I transfer from adsorbed SiCl3I to the Mo/Si-terminated tetragonal MoSi2(110) surface to give SiCl3* and I* was studied in optB88-vdW//rev-vdW-DF2 (remark: not checked against measurements), where its reaction energy (each species adsorbed separately) equals -0.44 eV.
Within rev-vdW-DF2, the reaction PF2O* → PFO* + F* on Co(0001) (remark: not checked against measurements) is found to have a reaction energy (each species adsorbed separately) of 0.30 eV.
Within rev-vdW-DF2, the reaction SiH3CH3* → CH3* + SiH3* on Si-terminated CoSi2(111) precovered with 1.8 PF3 per nm² (1.12 nm² cell) (remark: not checked against measurements) is found to have a reaction energy (each species adsorbed separately) of -0.60 eV.
The reaction Si-O + CH3OH → Si-OCH3 + H-O of one molecule with one Si-O bond in hybrid organosilica glass (SiCOH) with CH2 substituted for one in four bridging oxygens (simulation cell Si32C16O48H32) (at one 1.62 Å bond picked as typical, with the attacked Si bonded to 3 O and 1 C, and the leaving O to 2 Si at an angle of 133° to the bond) was studied in r²SCAN+rVV10 (remark: this method missed its lab check on reaction energies; the glass is a bond-switching model), where its reaction energy (from the free gas and the empty glass, negative if favourable) equals 1.03 eV.
The reaction Nb-O + NH3 → Nb-NH2 + H-O of one molecule with one Nb-O bond in Nb2O5 in non-crystalline form (at one 3.39 Å bond picked for a low transition state, with the attacked Nb bonded to 5 O, and the leaving O to 2 Nb at angles of 113° and 134° to the bond) was studied in r²SCAN+rVV10 (remark: this method missed its lab check on reaction energies; a learned potential made the glass; other bonds change too; the search is unsure in glasses with a metal; the attacked bond doesn't fully break; counted from a lower form of the glass), where its reaction energy (from the free gas and the empty glass, negative if favourable) equals -0.55 eV.
Within RPBE//rev-vdW-DF2, the CCCH2CHC(O)O* + O* → CCCH2CC(O)O* + OH* step on the (100) surface of Ir (remark: not checked against measurements) is found to have a reaction energy (each species adsorbed separately) of -0.42 eV.
Within r²SCAN+rVV10//rev-vdW-DF2, CH3CH2CH2N(CH3)CH3* → CH3CHCH2N(CH3)CH3* + H* on θ-CuAl2(101) (Al/Cu-terminated) (remark: not checked against measurements) is found to have a reaction energy (each species adsorbed separately) of 0.38 eV.
CHCCHC* dissociation to CCHCC* + H* over Si-terminated HfSi(210) (lattice constants b < c < a) was studied in optB88-vdW//rev-vdW-DF2 (remark: not checked against measurements), where its reaction energy (each species adsorbed separately) equals 0.57 eV.
Within RPBE//rev-vdW-DF2, the dissociative step O2* → 2 O* on the Ru(0001) slab precovered to 3.1 Me-amd nm⁻² (1.59 nm² cell, Me-amd: N,N'-dimethylacetamidinate) (remark: not checked against measurements) is found to have a reaction energy (each species adsorbed separately) of -3.22 eV.
the reaction CH3F* → CH3* + F* on Al/Cu-terminated η2-CuAl(001) (axes b < c < a) was studied in RPBE//rev-vdW-DF2 (remark: not checked against measurements), where its reaction energy (each species adsorbed separately) equals -2.68 eV.
Within rev-vdW-DF2, the reaction Mo((CH3)3CN)2(N(CH3)2)2* → Mo((CH3)3CN)2(N(CH3)2)* + N(CH3)2* on Si-terminated Mo5Si3(110) (remark: this method puts whole depositions too far uphill) is found to have a reaction energy (each species adsorbed separately) of -1.38 eV.
The etch step (*Si)SiH3 + *Si-H → *Si-*Si + SiH4(g) (SiH4 leaving, with a neighbour's H; once the site has reacted with 2 H2) on slab of Si(110) whose top-layer atoms are each capped with one H (1.25 nm² cell) was studied in HSE06-D3(BJ)//r²SCAN+rVV10 with a ωB97M-V cluster correction (remark: not checked against measurements; may include the relief of strain in an etched pit), where its reaction energy (to the adsorbed products, before desorption) equals 0.10 eV.
N2H4* → NH2NH* + H* on Mo(321) precovered with 2.7 CH2CHCH2/nm² (1.11 nm² cell) was studied in r²SCAN+rVV10//rev-vdW-DF2 (remark: not checked against measurements; the layer rearranges into a higher form than its reference, and a lower one may exist), where its reaction energy (each species adsorbed separately) equals -1.08 eV.
The ligand transfer F* + AlCl(CH3)2 → Cl* + AlF(CH3)2, which hands Cl to a top Al atom (originally bonded to 5 F; already with 2 Cl in place of as many F) on α-AlF3(01-12) at its fivefold site (1.92 nm² cell) was studied in HSE06-D3(BJ)//r²SCAN+rVV10 (remark: not checked against measurements; other bonds change too; the ligand ends on another atom), where its reaction energy (from the separated reactants to the separated products) equals 0.60 eV and its desorption energy of the gaseous product equals 1.38 eV.
the conversion of acac* and O* into CH3C(O)CHC(CH2)O* and OH* over Rh(100) (acac: acetylacetonate) was studied in optB88-vdW//rev-vdW-DF2 (remark: not checked against measurements), where its reaction energy (each species adsorbed separately) equals -0.43 eV.
The reaction O-H* + Hf(NMe2)4 → O-Hf(NMe2)3* + HNMe2 (first ligand exchange) on hydroxylated wurtzite ZnO(0001) surface with a bridging OH density of 5.6 nm⁻² (1.08 nm² cell) was studied in RPBE//r²SCAN+rVV10 (remark: not checked against measurements; the polar slab has an unscreened field), where its reaction energy (from the separated reactants to the separated products, at the best site found) equals -0.70 eV.
Within RPBE//r²SCAN+rVV10, the etch step (*N)(*O)2SiF + HF(g) → (*N)(*O)SiF2 + *OH (HF breaking the Si-O back bond, with a neighbouring group of the surface as the proton's relay) on amorphous Si2N2O with 1.7 NH2, 3.4 OH and 3.4 NH per nm² (at the Si that starts bonded to F at 1.59, O at 1.62, O at 1.62 and N at 1.70 Å, whose 1.62 Å bond breaks, 1.18 nm² cell) (remark: not checked against measurements; its edge-sharing tetrahedra may be unusually reactive; one patch of a glass that a learned potential made; one site of one small amorphous model; the surface is metastable, as it has a lower form) is found to have a reaction energy (from the separated reactants to the product) of 0.02 eV.
Within RPBE//r²SCAN+rVV10, the etch step *OH + *OH → *O + H2O(g) (H2O forming from OH and a neighbouring OH; once the site has reacted with 2 HF) on pristine NiO(100) surface (1.38 nm² cell) (remark: not checked against measurements; no Hubbard U; other bonds change too; the initial surface may have a lower form; the reference surface relaxed to a lower form) is found to have a reaction energy (to the separated products, at the best site found) of 0.45 eV.
Within r²SCAN on r²SCAN+rVV10 geometries, the reaction Ta-N + HCl → Ta-Cl + H-N of one molecule with one Ta-N bond in Ta3N5 in non-crystalline form (at one 1.97 Å bond picked for a low transition state, with the attacked Ta bonded to 5 N, and the leaving N to 3 Ta at angles of 100° and 135° to the bond) (remark: the same calculation in r2SCAN+rVV10 missed its lab check on reaction energies; a learned potential made the glass; other bonds change too; the search is unsure in glasses with a metal; the molecule falls apart with no barrier; the attacked bond doesn't fully break) is found to have a reaction energy (from the free gas and the empty glass, negative if favourable) of 0.38 eV.
Within r²SCAN+rVV10, the etch step (*Ge)2GeH2 + H(g) → (*Ge)GeH3 + *Ge• (H• breaking the Ge-Ge back bond; once the site has reacted with 1 H2) on Ge(100)-(2×1), with one H on each dimer atom (1.28 nm² cell) (remark: not checked against measurements) is found to have a reaction energy (from the separated reactants to the product) of -1.08 eV.
the elementary step Ta(CH3O)5(NH2)(ad) → Ta(CH3O)4(NH2)(ad) + CH3O(ad) on ε-TaN(10-11) terminated by N atoms was studied in r²SCAN+rVV10//rev-vdW-DF2 (remark: this method puts whole depositions too far uphill; a bond is so stretched that an adsorbate may be little more than its pieces), where its reaction energy (each species adsorbed separately) equals -2.07 eV.
Within RPBE//rev-vdW-DF2, the elementary step CCHCH2CHCCHCO* + * → CCHCH2CHCCHC* + O* on Pt(111) (remark: not checked against measurements) is found to have a reaction energy (each species adsorbed separately) of 1.52 eV.
Within HSE06-D3(BJ)//r²SCAN+rVV10, the reaction Zr-O-H* + TiCl4 → Zr-O-TiCl3* + HCl (next cycle's ligand exchange; following O-H* + ZrCl4 → O-ZrCl3* + HCl and then O-ZrCl3* + H2O → O-ZrCl2(OH)* + HCl and then O-ZrCl2(OH)* + H2O → O-ZrCl(OH)2* + HCl and then O-ZrCl(OH)2* + H2O → O-Zr(OH)3* + HCl; the grafted Zr is bonded to one O and one OH of the surface) on hydroxylated α-cristobalite SiO2(101) (single silanols, 4.9 OH/nm²) (1.63 nm² cell) (remark: not checked against measurements; other bonds change too) is found to have a reaction energy (from the separated reactants to the separated products) of -0.32 eV, a reaction energy (from the separated reactants to the adsorbed products, before desorption) of -0.58 eV and a desorption energy of the gaseous product of 0.26 eV.
the reaction AlH(CH3)2* → AlH(CH3)* + CH3* on Al-terminated Al3Ti(110) precovered with 3.6 N(CH3)2 per nm² (1.4 nm² cell) was studied in rev-vdW-DF2 (remark: this method puts whole depositions too far uphill; the layer rearranges into a higher form than its reference, and a lower one may exist; an adsorbed state may be short-lived; it may split as it lands), where its reaction energy (each species adsorbed separately) equals -0.46 eV.
Within rev-vdW-DF2//r²SCAN+rVV10, the reaction H* + H* → H2(g) (recombinative desorption) at neighbouring atoms of two dimers in one row (Si-H and Si-H) on H-terminated Ge(001)-(2×1) with Si as the outermost atomic layer (2.56 nm² cell) (remark: not checked against measurements) is found to have a reaction energy (to the separated products) of 2.17 eV, a reaction energy (to the adsorbed products, before desorption) of 2.11 eV and a desorption energy of the gaseous product of 0.06 eV.
Within optB88-vdW//rev-vdW-DF2, the reaction SiH2I2* → SiH2I* + I* on Co/Si-terminated CoSi(100) precovered with 5.1 I per nm² (1.17 nm² cell) (remark: not checked against measurements; it may split as it lands; the layer rearranges into a higher form than its reference, and a lower one may exist; the search may have missed a lower arrangement of the layer) is found to have a reaction energy (each species adsorbed separately) of 1.17 eV.
Within optB88-vdW//rev-vdW-DF2, the surface step Mo(CH3NCH2)* → Mo* + CH3NCH2* on the Si-terminated (110) facet of Mo3Si at 17.7 Si/nm² precoverage (1.35 nm² cell) (remark: this method puts whole depositions too far uphill; the surface itself rearranges; an adsorbed state may be short-lived; the search may have missed a lower arrangement of the layer) is found to have a reaction energy (each species adsorbed separately) of 0.15 eV.
Within optB88-vdW//rev-vdW-DF2, the reaction Hf(N(CH3)2)2CpN* → Hf(N(CH3)2)2(Cp)* + N* on Hf/N-terminated HfN(100) (remark: this method puts whole depositions too far uphill) is found to have a reaction energy (each species adsorbed separately) of 1.99 eV.
the reaction Al(EtCp)(CH3)* → Al(CH3)* + (EtCp)* on Al-terminated Ni2Al3(10-11) was studied in RPBE//rev-vdW-DF2 (remark: this method puts whole depositions too far uphill; an adsorbate's ring lies on the surface, and has nearly left its metal), where its reaction energy (each species adsorbed separately) equals -1.07 eV.
the reaction Al(CH3CH(CH2)CH3)3* + Ni(tmeda)Cl2* → Al(CH3CH(CH2)CH3)3Cl* + Ni(tmeda)Cl* on Al-terminated NiAl(100) (tmeda: tetramethylethylenediamine) was studied in rev-vdW-DF2 (remark: this method puts whole depositions too far uphill), where its reaction energy (each species adsorbed separately) equals 0.00 eV.
The reaction In-O + H2 → In-H + H-O of one molecule with one In-O bond in InGaZnO4 in non-crystalline form (at one 2.26 Å bond picked as typical, with the attacked In bonded to 6 O, and the leaving O to 2 Zn and 2 In at angles of 90°, 99° and 132° to the bond) was studied in r²SCAN on r²SCAN+rVV10 geometries (remark: the same calculation in r2SCAN+rVV10 missed its lab check on reaction energies; a learned potential made the glass; other bonds change too; the search is unsure in glasses with a metal; reducing the cations instead may be far more favourable), where its reaction energy (from the free gas and the empty glass, negative if favourable) equals 1.23 eV.
The reaction O-H* + O-Mg(C5H5)* → (O)2Mg* + CpH (later ligand exchange; following O-H* + MgCp2 → O-Mg(C5H5)* + CpH; the grafted Mg is bonded to two O and one OH of the surface) on hydroxylated m-HfO2(001) (7.6 bridging OH nm⁻²) (1.06 nm² cell) was studied in RPBE//r²SCAN+rVV10 (remark: not checked against measurements), where its reaction energy (to the separated products) equals 1.55 eV, its reaction energy (to the separated products, at the best site found) equals 0.25 eV, its reaction energy (to the adsorbed products, before desorption) equals 0.98 eV and its desorption energy of the gaseous product equals 0.57 eV.